According to DFT-PBEsol, a (001) film of GaN (about 8 Å thick) has an electron affinity of 4.41 eV. At the DFT-PBEsol level, the Bi2O2Se(101) surface [No. 139] (11.1-Å-thick slab) shows an electron affinity of 3.30 eV. According to DFT-PBEsol, the (100) surface of SnGeO4 [Pmn21] (7.7 Å film) has an electron affinity of 6.18 eV. At the DFT-PBE level, the (10-10) surface of wurtzite HgTe [P63mc] (4.0 Å film) shows an electron affinity of 4.17 eV. Experiment gives HgTe (F-43m) an electron affinity of 5.5 eV.